At the r2SCAN level, Rb$_{2}$CrH$_{5}$ in P4/mmm shows a distance between the nearest chromium and hydrogen atoms of 1.74 Å and a distance between the nearest rubidium and hydrogen atoms of 2.92 Å.
At the r²SCAN+rVV10 level, C$_{16}$H$_{18}$BrNO$_{4}$ in P2$_{1}$ shows a distance between the nearest carbon and hydrogen atoms of 1.08 Å, a distance between the nearest carbon and oxygen atoms of 1.22 Å, a distance between the nearest oxygen and nitrogen atoms of 1.23 Å, a nearest-neighbour C–C distance of 1.34 Å and a distance between the nearest carbon and bromine atoms of 1.91 Å.
At the r²SCAN+rVV10 level, Mn$_{9}$Te$_{8}$ in P1 shows a distance between the nearest manganese and tellurium atoms of 2.68 Å.
At the r2SCAN level, CrFeNi2 in I4/mmm shows a distance between the nearest chromium and nickel atoms of 2.52 Å and a distance between the nearest iron and nickel atoms of 2.52 Å.
At the r²SCAN+rVV10 level, BaRu$_{2}$Sb$_{2}$ in I4/mmm shows a distance between the nearest ruthenium and antimony atoms of 2.58 Å and a distance between the nearest barium and antimony atoms of 3.60 Å.
According to r²SCAN+rVV10, C$_{13}$H$_{14}$N$_{4}$S in Pc has a distance between the nearest hydrogen and nitrogen atoms of 1.03 Å, a distance between the nearest carbon and hydrogen atoms of 1.08 Å, a distance between the nearest carbon and nitrogen atoms of 1.34 Å, a nearest-neighbour C–C distance of 1.39 Å and a distance between the nearest carbon and sulfur atoms of 1.70 Å.
According to r²SCAN+rVV10, Cs$_{3}$Ge$_{2}$I$_{7}$ in I4/mmm has a distance between the nearest germanium and iodine atoms of 2.94 Å and a distance between the nearest cesium and iodine atoms of 3.81 Å.
According to r2SCAN, Am4O4S3 in Amm2 has a nearest-neighbour S–S distance of 2.15 Å, a distance between the nearest americium and oxygen atoms of 2.28 Å and a distance between the nearest americium and sulfur atoms of 2.93 Å.
According to r2SCAN, Ba$_{3}$MgGe$_{2}$O$_{8}$ in P$\bar{3}$ has a distance between the nearest germanium and oxygen atoms of 1.72 Å, a distance between the nearest magnesium and oxygen atoms of 2.09 Å and a distance between the nearest barium and oxygen atoms of 2.52 Å.
According to r2SCAN, TaFe$_{3}$Ni$_{12}$ in P4/mmm has a distance between the nearest iron and nickel atoms of 2.46 Å, a nearest-neighbour Ni–Ni distance of 2.49 Å and a distance between the nearest tantalum and nickel atoms of 2.51 Å.
According to r²SCAN+U, Mg$_{3}$VO$_{4}$ in Pm$\bar{3}$m has a distance between the nearest magnesium and oxygen atoms of 2.12 Å and a distance between the nearest vanadium and oxygen atoms of 2.12 Å.
At the r2SCAN level, CaLa2Pt in R3m shows a distance between the nearest lanthanum and platinum atoms of 2.92 Å and a distance between the nearest calcium and lanthanum atoms of 4.12 Å.
At the r2SCAN level, Hf$_{2}$ZrTiN in P4/mmm shows a distance between the nearest titanium and nitrogen atoms of 2.09 Å, a distance between the nearest hafnium and nitrogen atoms of 2.27 Å and a distance between the nearest hafnium and zirconium atoms of 3.09 Å.
According to r2SCAN, Hf$_{6}$As$_{2}$S in C2/m has a distance between the nearest hafnium and sulfur atoms of 2.50 Å and a distance between the nearest hafnium and arsenic atoms of 2.75 Å.
According to r²SCAN+rVV10, BaZrS3 in Cc has a distance between the nearest zirconium and sulfur atoms of 2.50 Å and a distance between the nearest barium and sulfur atoms of 3.20 Å.
According to r2SCAN, CaPdSn in Pnma has a distance between the nearest palladium and tin atoms of 2.72 Å and a distance between the nearest calcium and palladium atoms of 3.08 Å.